Simulation summary

1. InGeS3 (C2/m, #12): HSE06 + SOC conductivity-to-relaxation-time ratio (undoped, most conductive direction, 900 K) 0.0046 ×10¹⁸ per Ω m s, relaxation-time-normalized conductivity at 900 K (undoped, second-highest principal value) 0.0011 ×10¹⁸ per Ω m s, undoped electrical conductivity normalised by relaxation time τ (third principal axis, 900 K) 0.00071 ×10¹⁸ per Ω m s